DFT results

A substitutional indium dopant next to a single vacancy (InGe–VGe) in germanium (at the measured lattice, charge -3) was studied in r²SCAN, where its Ge Bader charge averaged over 6 atoms located 2.8 Å from the center of the defect equals -0.09 e, its Ge Bader charge averaged over 5 atoms located 4.2 Å from the center of the defect equals -0.03 e and its Ge Bader charge averaged over 6 atoms located 4.9 Å from the center of the defect equals -0.01 e.
Within r²SCAN on r²SCAN+rVV10 geometries, a surface Ge atom (bonded to H and 2 Ge, and to Cl of the adsorbate; 1.6 Å below the adsorbate-free surface's top heavy atom) beside reacted Cl2 (split into Cl (on Ge) and Cl (on Si)) on (OH + H)/Si0.5Ge0.5(100) (Si–OH and Ge–H on each dimer, alternate sides of the row) (coverage 0.82 per nm²) (remark: one random arrangement of the alloy; other products may be lower) is found to have a ground-state Bader charge of Ge of 0.75 e and a Bader atomic charge q(Ge) in the core-hole final state, hole charge counted of 0.58 e.